Simulation summary

Within rev-vdW-DF2, the reaction Ru(cymene)* + O* → Ru* + cyclo[C(CH(CH3)2)CH(O)CHC(CH3)CHCH]* on Ru(0001) (cymene: p-cymene) (remark: the saddle is only one stage's, and another may be higher; DFT didn't follow the whole path) is found to have a length of the breaking Ru-C bond in the transition state of 2.72 angstrom, a C–O distance in the transition state, forming bond of 1.46 angstrom, an imaginary frequency of the transition state (magnitude, rigid slab) of 74 cm⁻¹, a Bader charge on the adsorbate in the transition state (net) of -0.82 e and a zero-point energy contribution to the forward activation barrier of -0.09 eV. A Si atom (bonded to 4 C at 1.84 to 1.89 Å; 1.8 Å from the defect's centre; 1.4 Å into the 4H-SiC from the interface at the C face (000-1) of 4H-SiC) at a C dangling bond (backed by three Si) (charge 0; spin moment 1 μB; 0.9 Å into the 4H-SiC from the interface at the C face (000-1) of 4H-SiC) in a stack of SiO₂ on 4H-SiC(0001) and (000-1) was studied in PBEsol ΔSCF on HSE06 geometries (remark: atoms' shifts narrowly missed their lab check; one small model of the interface; the frozen core made Si's shifts 12% too large in test molecules), where its ΔEB^initial(Si 2p) vs. the same atom without the defect equals -0.03 eV and its contribution of final-state screening to the silicon 2p XPS shift compared with the same atom without the defect equals -0.07 eV. the gas-phase ligand exchange Ru(Me-amd)2(CO)2 + Al(CH3)3 → Ru(Me-amd)(CH3)(CO)2 + Al(Me-amd)(CH3)2 (Me-amd: N,N'-dimethylacetamidinate) was studied in transition-state theory with Eckart tunneling on ωB97M-V//ωB97X-D3(BJ) (remark: not checked against measurements; overstated, as the saddle lies below the reactants), where its log10 per-collision reaction probability (HPL, 100 °C) equals -4.2, its log10 per-collision reaction probability (HPL, 200 °C) equals -4.9, its log10 per-collision reaction probability (HPL, 300 °C) equals -5.3 and its log10 per-collision reaction probability (HPL, 400 °C) equals -5.5. One P atom replacing one C atom at the (3,1)-type single Shockley SF on (0001) in SiC (P6₃mc, #186) (polytype 4H, Zhdanov numbers along the outward normal of the Si face, net charge +1) was studied in r2SCAN (VASP) (remark: not checked against measurements; uncertain by about 0.005 eV from the potential step across the fault), where its energy change on moving the guest from a bulk cubic site on its lower-energy side of the polar fault to the site nearest the fault plane (negative if bound) equals 0.097 eV and its energy change on moving the guest from a bulk cubic site on its lower-energy side of the polar fault to the lowest-energy site near the fault (negative if bound) equals 0.011 eV. Within optB88-vdW//r2SCAN+rVV10, WCl5 adsorbed on a full inhibitor layer of acetylacetone (enol) (bound by Hacac → C5H7O2* + ½ H2; 3.4 per nm²), less one molecule per cell, on TiN(100) (clean surface) (1.78 nm² surface unit cell) (remark: not checked against measurements) is found to have a molecular adsorption energy (negative if bound) of -2.57 eV. the gas-phase reaction Mo(NMe2)4 + H2O → Mo(NMe2)3(OH) + HNMe2 was studied in CCSD(T)//PBE0-D3(BJ) (remark: not checked against measurements; the barrier from the reactants' complex may be much higher), where its Δ‡H (one step, 298 K, from separated reactants) equals 4.5 kJ mol⁻¹. Within r2SCAN-D4//ωB97X-D3(BJ), the gas-phase dissociation ScHCl2 → ScCl2 + H (remark: not checked against measurements) is found to have a bond dissociation energy at 0 K of 2.98 eV. Within HSE06 on r2SCAN geometries, an O atom (bonded to 3 In and 1 Zn at 2.08 to 2.27 Å) in low-density amorphous InGaZnO₄ (4.75 g/cm³) (undefected host, quenched structure no. 3) (remark: such values missed their lab check; a learned potential made the glass) is found to have a NQCC C_Q for ¹⁷O of 2.03 MHz. Within rev-vdW-DF2, SiFN(CH₃)₂* → N(CH₃)₂* + SiF* on Si-terminated tetragonal MoSi₂(112) (remark: not checked against measurements; the surface itself rearranges) is found to have a reaction energy relative to isolated adsorbed species, without coadsorbate interactions of 0.16 eV. interstitial Mo in amorphous Ga₂O₃ (+3 charge state, Fermi level at the middle of the gap, averaged over supercells using the most stable site in each) was studied in r²SCAN (remark: not checked against measurements; a learned potential made the glass), where its solution energy with respect to elemental bulk Mo equals -2.06 eV and its solution energy with a gas-phase Mo atom as reference equals -7.68 eV. Within HSE06-D3(BJ)//r2SCAN+rVV10, an inhibitor layer of butylamine (bound by BuNH2 + OH* → C4H10N* + H2O) on amorphous SiO₂ with 4.1 OH/nm² (1.45 nm² surface unit cell) (remark: r2SCAN+rVV10 missed its lab check on layers' densities and losses; one patch of a glass that a learned potential made; the full layer is unfavourable at 200 °C and 100 Pa; the slab has a lower form; this layer may not form) is found to have a reaction energy per newly adsorbed molecule as the surface density rises from 2.8 to 3.4 molecules/nm² of 0.30 eV and a reaction energy per newly adsorbed molecule as the surface density rises from 3.4 to 4.1 molecules/nm² of 0.88 eV. Within r²SCAN, Y_Si in beta-Si₃N₄ (P6₃/m, #176) (lowest formation energy configuration for each q) (remark: not checked against measurements) is found to have a relaxation volume in charge state +1 with the Fermi level at the valence band maximum of 8.1 Å³ and a charge-state +1 relaxation volume, Fermi level pinned to the conduction band edge of 10.4 Å³. Within CCSD(T)//ωB97X-D3(BJ), the gas-phase dissociative ionization e⁻ + VO(OH)2 → VO(OH)⁺ + OH + 2 e⁻ (remark: not checked against measurements; some of this molecule's thresholds have a large triples correction) is found to have a thermodynamic energy threshold E_thr at 0 K of 12.92 eV. the surface reaction C2(ad) → 2 C(ad) on the (Al,Sc)-terminated Al₃Sc(111) slab was studied in harmonic transition-state theory on RPBE//rev-vdW-DF2 (remark: an adsorbed atom has sunk below the surface), where its log10(k_rev/s⁻¹) at 300 °C, per site at unit coverages equals -1.3. GaP (F4̄3m, #216) (under uniaxial tension along [111], all other stress components relaxed) was studied in r²SCAN, where its lateral strain ε_lat parallel to [11̄0] at 1% axial extension equals -0.2 %, its lateral strain ε_lat parallel to [11̄0] at 2.5% axial extension equals -0.4 %, its lateral strain ε_lat parallel to [11̄0] at 5% axial extension equals -0.7 %, its lateral strain ε_lat parallel to [11̄0] at 7.5% axial extension equals -1.0 %, its lateral strain ε_lat parallel to [11̄0] at 10% axial extension equals -1.2 % and its lateral strain ε_lat parallel to [11̄0] at 12.5% axial extension equals -1.3 %. Within rev-vdW-DF2, the band of the Hf-Cl stretch of Cl bonded to Hf (mixed with the motion of the slab's own bonds; the higher in wavenumber of 2 such; one mode per cell) at the reacting site after the step N-H* + HfCl4 → N-HfCl3* + HCl on Si(100)-2×1 saturated with one NH₂ and one H per dimer (NH₂ groups aligned on one side of the row) (1.2 nm² supercell) (remark: not checked against measurements; the product may have lower forms; less sure, as it couples to atoms that were held) is found to have an IR intensity per cell from the dynamic dipole normal to the surface of 28 km/mol. Within B2GP-PLYP-D3(BJ)//ωB97X-D3(BJ), the gas-phase ion-pair process e⁻ + Hf(NCO)₂ → Hf(NCO)⁺ + NCO⁻ + e⁻ (remark: not checked against measurements) is found to have a thermodynamic energy threshold E_thr at 0 K of 8.67 eV. an O vacancy that has trapped two H in amorphous In–Ga–Zn oxide of composition In:Ga:Zn = 1:3:2 was studied in HISS (remark: a learned potential made the glass; not checked against measurements), where its standard deviation over sites of the reaction energy per H for filling the vacancy from H₂ gas, charge state 0 empty and 0 filled, Fermi level at the CBM equals 0.09 eV and its standard deviation over sites of the reaction energy per H for filling the vacancy from H₂ gas, charge state +2 empty and 0 filled, Fermi level at the CBM equals 0.33 eV. Within r2SCAN with a full core hole, an O atom (neighbours Ga at 1.84 Å (which has 4 O), In at 2.08 Å (5 O), In at 2.13 Å (5 O); 2.16 Å from the defect) at an O vacancy (charge +2; the missing O was bonded to 4 In; nearest metals In at 2.3 Å, In at 2.3 Å, In at 2.5 Å, In at 3.0 Å and In at 3.2 Å) in a-InGaO (In:Ga = 3:1) (spectrum broadened by 1 eV, photon energies calibrated using the experimental ZnO peak) (remark: such values missed their lab check; a learned potential made the glass; includes a lasting rearrangement of the glass) is found to have an O K-edge onset energy (σ = 0.25 Mb) of 531.92 eV, a centre of gravity of the oxygen K-edge X-ray absorption spectrum over 528–548 eV of 538.23 eV and an energy of the absorption maximum in the single-peaked O K-edge spectrum of 536.4 eV. Within r²SCAN, N on O's site in amorphous Ga-Zn oxide (Ga:Zn = 1:5) (charge +1, as N bonded to an O, with O bonded to Zn at 1.96 Å, Zn at 2.02 Å, and N bonded to Ga at 1.89 Å, Ga at 1.90 Å, Zn at 2.20 Å) (remark: a learned potential made the glass; the holes would rather be in the valence band) is found to have an O–N bond length of 1.548 angstrom, a highest harmonic LVM wavenumber of the defect in a rigid host of 801 cm⁻¹, a QTAIM charge of that O atom of -0.89 e and a QTAIM charge of that N atom of -0.97 e. Within transition-state theory on optB88-vdW//r2SCAN+rVV10 (no better than guessing on published processes), the initial uptake of (diisopropylamino)silane after the inhibitor (dimethylamino)trimethylsilane (100 Pa; a full layer wherever it stays) on bare W(110) versus amorphous Si3N4 with 4.3 NH2 and 4.3 NH per nm² (precursor at 10 Pa) (remark: r2SCAN+rVV10 missed its lab check on sticking probabilities; first steps on ideal surfaces, not a film's selectivity; one patch of a glass that a learned potential made; the slab has a lower form; this approach missed its lab check on selectivity; uptake on Si3N4 may be too low; uptake on W(110) may be too high) is found to have a lg of the substrate-to-substrate uptake rate ratio, W(110) divided by Si₃N₄, T = 150 °C of 11.4, a lg of the substrate-to-substrate uptake rate ratio, W(110) divided by Si₃N₄, T = 250 °C of 10.4 and a lg of the substrate-to-substrate uptake rate ratio, W(110) divided by Si₃N₄, T = 350 °C of 9.8. Within ωB97M-V//ωB97X-D3(BJ), the gas-phase dissociative ionization e⁻ + PhNMe2 → Ph⁺ + NMe2 + 2 e⁻ (parent molecule: N,N-dimethylaniline) is found to have a thermodynamic energy threshold E_thr at 0 K of 12.09 eV. Within HSE06 ΔSCF, a Si atom (bonded to 4 O at 1.53 to 1.70 Å; 1.5 Å from the defect's centre; 4.0 Å into the amorphous SiO2 from the interface) at an O dangling bond (backed by one Si) (charge -1; 5.5 Å into the amorphous SiO2 from the interface) in a stack of SiO2 on Si(001) under 1.5% biaxial tension (remark: atoms' shifts narrowly missed their lab check; one small model of the interface; the frozen core made Si's shifts 12% too large in test molecules) is found to have an EB(Si 2p, with defect) − EB(Si 2p, same atom without defect) of -2.69 eV. atomic F adsorbed on Al-terminated θ-CuAl2(001) was studied in rev-vdW-DF2 (remark: this method missed its lab check on binding energies), where its adsorption Gibbs free energy ΔG_ads(T, p) at T = 200 °C and p = 10 Pa, harmonic approximation equals -4.65 eV, its adsorption Gibbs free energy ΔG_ads(T, p) at T = 300 °C and p = 10 Pa, harmonic approximation equals -4.45 eV and its adsorption Gibbs free energy ΔG_ads(T, p) at T = 400 °C and p = 10 Pa, harmonic approximation equals -4.24 eV. An O atom (neighbours Ga at 1.85 Å (which has 3 O), Ga at 1.97 Å (5 O), Zn at 2.06 Å (4 O), Ga at 2.17 Å (5 O); 3.34 Å from the defect) at an O vacancy (charge +1; the missing O was bonded to 2 Ga and 2 Zn; nearest metals Ga at 1.8 Å, Zn at 2.1 Å, Ga at 2.4 Å, Zn at 2.5 Å and Ga at 3.4 Å) in a-GaZnO (Ga:Zn = 2:1) was studied in HSE06 on r2SCAN geometries (remark: not checked against measurements; a learned potential made the glass; this form is never the stable one in HSE06), where its ¹⁷O a_iso equals -49.2 MHz, its smallest-magnitude ¹⁷O A-tensor principal component equals -38.7 MHz, its intermediate-magnitude principal component of the oxygen-17 hyperfine interaction equals -39.3 MHz and its ¹⁷O hyperfine principal value (largest in magnitude) equals -69.5 MHz. Within CCSD(T)//PBE0-D3(BJ), the gas-phase reaction MoOCl3 → MoCl3 + O (remark: not checked against measurements) is found to have a ΔrH(298 K) of 586.4 kJ mol⁻¹. Within r2SCAN+rVV10 with PBEsol's Born charges and ε∞, a SrTiO₃/BaTiO₃ superlattice (perovskite structure, (110) orientation) (1 and 3 cation planes in turn, stress-free, space group Pm, pseudocubic axes a ≤ b, single domain at 0 K and fixed strain) (remark: this method missed its lab check; the cell is polar, so this may be a frozen ferroelectric's response; omits the quantum motion that keeps real SrTiO3 non-polar) is found to have a k value normal to the layers between fields of ±1 MV/cm of 80.7, a ΔP⊥ at an out-of-plane field of 1 MV/cm of 7.06 μC/cm² and a dielectric energy density under a field of 1 MV/cm applied normal to the layers of 3.74 J/cm³. Within harmonic transition-state theory on r2SCAN+rVV10//rev-vdW-DF2, the reaction Mo(NH2)F4* → Mo(NH2)F3* + F* on Mo/N-terminated β-Mo2N(001) (remark: the same calculation in rev-vdW-DF2 missed its lab check on barriers; may include the slab's own magnetism) is found to have a log10(k1/s⁻¹), forward step, T = 200 °C of 3.5, a log10(k1/s⁻¹), forward step, T = 300 °C of 5.3, a log10(k1/s⁻¹), forward step, T = 400 °C of 6.5 and a log10(k_rev/s⁻¹) at 300 °C, per site at unit coverages of 2.5. Within ωB97M-V//ωB97X-D3(BJ), the gas-phase dissociative ionization e⁻ + MoCp(CO)(NO) → Mo(CO)(NO)⁺ + Cp + 2 e⁻ (remark: not checked against measurements; the double hybrid and the other functionals disagree; spin-contaminated) is found to have a thermodynamic energy threshold E_thr at 0 K of 11.46 eV. AlN (wurtzite), Ga content 12.5% and Gd content 12.5% of cation sites (stress-free, Al₃₆Ga₆Gd₆N₄₈ SQS supercell, one configuration) was studied in r²SCAN (remark: the same calculation in r2SCAN+rVV10 missed its lab check), where its ε∞ perpendicular to c equals 4.84 and its out-of-plane optical dielectric constant (parallel to c) equals 4.96. Iron on a zinc site at a coherent twin boundary (CTB) on (111) in ZnSe (F4̄3m, #216) (twinned by rotation, not reflection, net charge +1) was studied in r²SCAN (remark: not checked against measurements), where its dopant segregation energy at the site closest to the fault plane, taken from the side of the polar fault with the lower dopant energy, negative values meaning segregation is favored equals -0.004 eV. Within RPBE, W (Im3̄m, #229) ((112)[1̄1̄1] shear superimposed on a constant hydrostatic tensile stress of 2 GPa, other stress components relaxed, stress and strain relative to the hydrostatic state) is found to have a shear stress (true) at 19.2% applied shear strain of 16.2 GPa and a shear stress (true) at 21% applied shear strain of 15.6 GPa.